{"formula": "polar orthorhombic (Pca21) Hf0.5Zr0.5O2 with Gd on 6.25% of the cation sites and compensating vacancies on 1.56% of the O sites", "case": "(111) film at -3% biaxial strain, one quasi-random Hf15Zr15Gd2O63 cell, uniform polarization reversal with oxygen crossing the cation planes, through Pbcm", "xc": "LDA", "remark": "not checked against measurements", "ΔE_sw (switching barrier) [meV per formula unit]": 108.0, "reaction energy of polarization switching, E_final − E_initial, without dopant rearrangement [meV per formula unit]": 10.8, "c-axis spontaneous polarization, half the polarization change on switching [μC/cm²]": 62.5}
{"formula": "amorphous Si2N2O (1.7 NH2/nm², 3.4 OH/nm², 3.4 NH/nm²)", "case": "reaction N-H* + GeCl4 → N-GeCl3* + HCl, 1.18 nm² supercell", "xc": "HSE06-D3(BJ)//r2SCAN+rVV10", "remark": "not checked against measurements; its edge-sharing tetrahedra may be unusually reactive; one patch of a glass that a learned potential made; the slab has a lower form", "E(adsorbed products) − E(separated reactants) [eV]": -0.51, "ΔE, separated reactants → separated products [eV]": -0.08, "reaction energy for desorption of the gaseous product [eV]": 0.43}
{"formula": "CH2CN* dissociation to CHCN* + H* at the (111) surface of copper", "xc": "harmonic transition-state theory on optB88-vdW//rev-vdW-DF2", "remark": "the same calculation in rev-vdW-DF2 missed its lab check on barriers", "lg(k_fwd/s⁻¹) at 200 °C": -1.9, "lg(k_fwd/s⁻¹) at 300 °C": 0.7, "lg(k_fwd/s⁻¹) at 400 °C": 2.5, "log10 of the backward rate constant in site⁻¹ s⁻¹ at 300 °C and unit coverages": 6.4}
{"formula": "alpha-quartz silicon(IV) oxide", "case": "substitutional C impurity at the O site, charge state +2", "xc": "r²SCAN", "QTAIM charge of a single O atom 3.2 Å away from the defect centre [e]": -1.61, "QTAIM charge of a single Si atom 3.3 Å away from the defect centre [e]": 3.22, "QTAIM charge of a single O atom 3.4 Å away from the defect centre [e]": -1.59, "QTAIM charge of a single Si atom 3.4 Å away from the defect centre [e]": 3.22, "QTAIM charge of a single O atom 3.5 Å away from the defect centre [e]": -1.61, "average Bader charge of 2 O atoms 3.8 Å from the defect center [e]": -1.60}
{"formula": "amorphous Al2O3 with 7.2 OH/nm²", "case": "reaction O-H* + APTES → O-Si(OEt)2(C3H8N)* + EtOH (APTES = (3-aminopropyl)triethoxysilane), A = 1.11 nm², P = 10 Pa", "xc": "transition-state theory on rev-vdW-DF2//r2SCAN+rVV10", "remark": "not checked against measurements; one patch of a glass that a learned potential made; the slab has a lower form", "Arrhenius activation energy for desorption of the gaseous product at 250 °C [eV]": 0.87, "common logarithm of k_des in s⁻¹ for the volatile product at 250 °C": 8.8}
{"formula": "zinc-blende SiGe", "sg": "F-43m", "case": "vacancy of Ge, an ordered alloy, charge -1, spin 1/2, about Cs symmetry, nucleus: Si with 4 Ge at 2.40 Å, 4.1 Å from the atom with the most spin, mean of 2 alike", "xc": "r2SCAN on HSE06 geometries", "remark": "a lower, rearranged state exists; the state is in doubt; the ground state is unsure", "spin-up minus spin-down electron count in the atom's Voronoi cell [electrons]": 0.019}
{"formula": "the aqueous equilibrium [Zr(OH)4(H2O)2] + Br⁻ + H⁺ ⇌ [ZrBr(OH)3(H2O)2] + H2O", "xc": "ωB97M-V/SMD//B3LYP-D4 with no outer waters and a literature proton hydration energy", "remark": "not checked against measurements, and ωB97M-V/SMD's mean absolute error on binding constants is 8.1 log units", "logarithm of the equilibrium constant (log_10 K) at 25 °C": 5.8, "standard Gibbs free energy of reaction at 25 °C [kJ mol⁻¹]": -33.2}
{"formula": "amorphous HfO2 with 6.7 OH/nm²", "case": "(cyclopentadienyl)tris(dimethylamido)hafnium adsorbed on a full inhibitor layer of trichloro(propyl)silane (bound by Si(nPr)Cl3 + H* → SiC3H7Cl2* + HCl; 2.5 per nm²), less one molecule per cell,, 1.19 nm² supercell", "xc": "r2SCAN+rVV10", "remark": "one patch of a glass that a learned potential made", "d(C_ads–H_surf), shortest [angstrom]": 2.43, "Hf height of the precursor above the pristine layer's top heavy atom [angstrom]": 0.0, "net charge of the adsorbed molecule by Bader charge analysis [e]": 0.02}
{"formula": "LaOs2", "sg": "P63/mmc", "case": "r2SCAN structure", "xc": "LAK", "mean Fermi velocity v_F [×10⁵ m/s]": 3.61}
{"formula": "amorphous InGaZnO4 with a low mass density of 5.24 g cm⁻³", "case": "Ga atom (bonded to 4 O; 3.83 Å from the defect) at an O vacancy holding one H (charge -1; as H on metal; the missing O was bonded to 1 In, 1 Ga and 1 Zn; nearest metals Ga at 1.8 Å, Zn at 2.1 Å, In at 2.3 Å, Zn at 2.9 Å and Zn at 3.2 Å)", "xc": "LAK on r2SCAN geometries", "remark": "such values missed their lab check; a learned potential made the glass; it may ionize in a larger cell; metals trap two of the electrons, and in HSE06 such forms are almost never as stable as charge +1", "gallium-71 quadrupolar coupling C_Q [MHz]": 11.1}
{"formula": "adsorbed O adatom on a free-standing single puckered layer of SnSe", "xc": "r2SCAN+rVV10", "remark": "the same atoms are lower as another defect; an unsure charge correction; such values missed their lab check", "(0/−2) defect level above the top of the valence band [eV]": 0.80, "(0/−2) defect level below the bottom of the conduction band [eV]": 0.58, "vacuum-aligned ε(0/-2) [eV]": -3.85}
{"formula": "the gas-phase ion-pair formation e⁻ + PO2F → POF⁺ + O⁻ + e⁻", "xc": "CCSD(T)//ωB97X-D3(BJ)", "remark": "not checked against measurements", "thermodynamic threshold energy at 0 K [eV]": 15.21}
{"formula": "reaction Mo(N(CH3)2)2* + H* → Mo(N(CH3)2)* + HN(CH3)2* on Mo/N-terminated β-Mo2N(001)", "xc": "optB88-vdW//rev-vdW-DF2", "remark": "the same calculation in rev-vdW-DF2 missed its lab check; the saddle is only one stage's, and another may be higher; DFT didn't follow the whole path", "ΔE‡ from the separately adsorbed reactants [eV]": 1.60}
{"formula": "CH3N(CH)CH2 adsorbed on Ni-terminated δ-Ni2Si(100) (axes b < a < c)", "xc": "optB88-vdW//rev-vdW-DF2", "remark": "the same calculation in rev-vdW-DF2 missed its lab check", "reaction energy to form it from the gases CH4, NH3 and H2 [eV]": 2.98}
{"formula": "CCO* dissociation to C2* + O* at the (110) surface of tungsten", "xc": "rev-vdW-DF2", "remark": "this method missed its lab check", "intrinsic activation energy of the surface step, from the adsorbed reactant [eV]": 0.60}
{"formula": "reaction Co(iPr-amd)2* → Co(CH3CH(CH2)NC(CH3)NCH(CH3)CH3)(iPr-amd)* + H* on Co/Si-terminated CoSi(100)", "case": "iPr-amd: N,N'-diisopropylacetamidinate", "xc": "optB88-vdW//rev-vdW-DF2", "remark": "this method puts whole depositions too far uphill; close to its periodic image, so may depend on the cell's size", "ΔE_rxn (species adsorbed separately) [eV]": -0.09}
{"formula": "CH3CH2CH2CH3* → CH3CH2CH2CH2* + H* on Ni/Si-terminated NiSi(111)", "xc": "harmonic transition-state theory on RPBE//rev-vdW-DF2", "remark": "the reactant is unbound in this method, so this means little", "lg(k_fwd/s⁻¹) at 200 °C": -2.6, "lg(k_fwd/s⁻¹) at 300 °C": -0.1, "lg(k_fwd/s⁻¹) at 400 °C": 1.6}
{"formula": "beta-gallium sesquioxide", "case": "S-H pair (S_O–H_i), charge +1, at a 3-fold site of O, C1 symmetry, local vibrational mode: the highest of 2, mainly a stretch of O-H", "xc": "HSE06 at r2SCAN's lattice", "remark": "the structure may be metastable in r2SCAN; rough, as the stretch pulls hard on its neighbours", "harmonic vibrational frequency [1/cm]": 3570}
{"formula": "clean (110) surface of InP", "case": "reaction As (adatom) + P (top layer) → As (top layer) + P (adatom) (incorporation of an adatom), 1.47 nm² supercell", "xc": "r2SCAN+rVV10", "remark": "its k-points omit Γ, so the gap may be too wide", "highest occupied level of the slab (with As as an adatom, relative to vacuum) [eV]": -5.47, "lowest unoccupied level of the slab (with As as an adatom, relative to vacuum) [eV]": -4.41, "highest occupied level of the slab (with As in the top layer, and the P atom that it displaced as an adatom nearby, relative to vacuum) [eV]": -5.40, "lowest unoccupied level of the slab (with As in the top layer, and the P atom that it displaced as an adatom nearby, relative to vacuum) [eV]": -4.50}
{"formula": "gas-phase ion-pair formation e⁻ + La(tBu)Cl2 → LaCl2⁻ + tBu⁺ + e⁻", "xc": "B2GP-PLYP-D3(BJ)//ωB97X-D3(BJ)", "remark": "not checked against measurements", "thermodynamic threshold energy at 0 K [eV]": 7.97}
{"formula": "aluminium arsenide", "case": "substitutional Ag impurity at the Al site", "xc": "HSE", "remark": "this charge state isn't settled", "r_min(Ag–As), charge state q = +1 [angstrom]": 2.52, "displacement of Ag from the lattice site in charge state +1 [angstrom]": 0.03}
{"formula": "amorphous indium gallium zinc oxide with an atomic ratio of In:Ga:Zn = 3:1:2", "case": "O atom (bonded to 2 In, 1 Ga and 1 Zn; to 2 In and 1 Ga without the defect; 3.72 Å from the defect) at interstitial H (charge +1; as a hydroxyl; nearest metals Zn at 2.3 Å, Zn at 2.3 Å, Zn at 2.5 Å, In at 2.6 Å and In at 2.7 Å)", "xc": "r²SCAN", "remark": "not checked against measurements; a learned potential made the glass; without the cell's charged background, about 0.2 eV higher per unit of positive charge; with the core hole its sign may differ", "initial-state chemical shift of the O 1s binding energy from its mean in the defect-free film [eV]": 0.22, "O 1s BE shift (initial state only, same atom, defective minus pristine) [eV]": 0.63}
{"formula": "the reaction Ru(Me-amd)2(CO)2(g) + 6 Al(CH3)3(g) → RuAl6(s) + 2 CH3CHNCH3(g) + CH2NH(g) + HCN(g) + 2 CO(g) + 18 CH3(g)", "case": "Me-amd: N,N'-dimethylacetamidinate", "xc": "CCSD(T) with measured sublimation enthalpies and rev-vdW-DF2's formation energy of the solid", "enthalpy change of the reaction at 298 K [eV]": 31.60}
{"formula": "polar orthorhombic HfO2 (space group 29) with cation-site Nd at 6.25% and compensating O vacancies on 1.56% of the O sublattice", "case": "(111) film, -2% biaxial strain, Hf30Nd2O63 SQS cell, single domain, axis 1 = long axis, axis 3 ∥ P (fluorite reference)", "xc": "r²SCAN", "remark": "not checked against measurements", "d33,f along the film normal [pm/V]": -4.41}